Calculated properties

Na3OsO4 (P2/c)
functional: HSE06
computed least direct gap: 2.85 eV

ordered CdTe0.25Se0.75 (P-43m, No. 215)
functional: HSE06
computed least direct gap: 1.40 eV
computed band gap with spin-orbit coupling: 1.21 eV
computed least direct gap with spin-orbit coupling: 1.21 eV

kesterite CoCu2Se4Sn
functional: HSE06
computed least direct gap: 1.15 eV
computed band gap with spin-orbit coupling: 1.06 eV

CsPrS2 (R-3m, No. 166)
functional: HSE06
remark: 4f levels left out
computed least direct gap: 3.39 eV

ordered Mg0.5Hg0.5Cl (R-3m, No. 166)
functional: HSE06
computed least direct gap: 2.56 eV
computed band gap with spin-orbit coupling: 1.89 eV
computed least direct gap with spin-orbit coupling: 2.43 eV

CaLa2O6Zr (R3, No. 146)
functional: HSE06
computed least direct gap: 6.13 eV
computed band gap with spin-orbit coupling: 5.96 eV

defect chalcopyrite CoGa2S4
functional: GW (G0W0@r2SCAN)
computed least direct gap: 2.65 eV
computed band gap with spin-orbit coupling: 2.45 eV
quasiparticle weight at valence top: 0.68
quasiparticle weight at conduction bottom: 0.67

PbSr5Te6 (C2/m, No. 12)
functional: r2SCAN+rVV10
computed least direct gap: 2.75 eV
computed band gap with spin-orbit coupling: 2.11 eV

AtFr2O6Rb3 (C2/m, No. 12)
functional: HSE06
computed least direct gap: 2.46 eV
computed band gap with spin-orbit coupling: 2.48 eV
computed least direct gap with spin-orbit coupling: 2.48 eV

Ag2Br8KNb (P-1, No. 2)
functional: r2SCAN+rVV10
computed least direct gap: 0.40 eV

C15H15N5O2 (P-1, No. 2)
functional: HSE06
computed least direct gap: 2.07 eV
computed band gap with spin-orbit coupling: 2.07 eV

FeO4Yb (I4_1/amd, No. 141)
functional: HSE06
computed least direct gap: 1.87 eV